DFT results

According to r2SCAN, a Ga atom (neighbours O at 1.84, 1.86 and 1.96 Å; H at 1.57 Å; nearest metal In at 2.76 Å; 1.57 Å from the defect) at interstitial H (charge -1; as H on metal; nearest metals Ga at 1.6 Å, Ga at 2.5 Å, In at 2.7 Å, Ga at 3.2 Å and Ga at 3.8 Å) in amorphous InGaZnO4 with a low mass density of 5.24 g cm⁻³ (remark: such values missed their lab check; a learned potential made the glass; usually not the lowest form at this charge) has a nuclear quadrupole coupling constant C_Q of ⁷¹Ga of 25.8 MHz and a quadrupole asymmetry parameter η of 0.33.